DFT results

[HSE06@PBE] GeSnO4 [C2], at 5 GPa: theoretical lowest direct bandgap = 3.201 eV
[DFT-PBEsol] Hf1 Li2 S1 Se2 [C2/m]: ΔE_f = -1.32 eV per atom
[HISS] C3 S8 [P-1], at 6 GPa: theoretical band gap = 1.94 eV
[DFT-PBEsol] sodium hexafluorohafnate [P-31m] (remark: doubtful): ΔE_f = -3.42 eV per atom
[PET-OMat-S (machine-learned potential)] Hg1 Se7 Zn6 [R3m]: ΔE_f = -0.62 eV per atom
[DFT (r2SCAN)] Fe2 Mg1 O9 Sr3 [P-3m1]: m_h* (harmonic average over directions) = 1.302 m0, maximum site-projected spin moment = 2.467 Bohr magnetons
[DFT (LDA)] Cu2 Se3 Si1 [Cc]: ΔE_f = -0.18 eV per atom
[PET-OMat-S (machine-learned potential)] In2CdTe2 [P21/m]: ΔE_f = -0.19 eV per atom